r2SCAN ΔSCF on r2SCAN+rVV10 geometries predicts that an Al atom (bonded to 2 C and Cl, and to 3 O of the surface) of intact adsorbed AlMe2Cl on clean α-Al2O3(0001) (surface coverage 0.73 nm⁻²) (remark: its lab check passed, but had no case like this; its calibration, in a metal, may not carry over) has an EB(Al 2p3/2) (adsorbate-free surface E_vac = 0, calibrated to one experimental line) of 80.08 eV.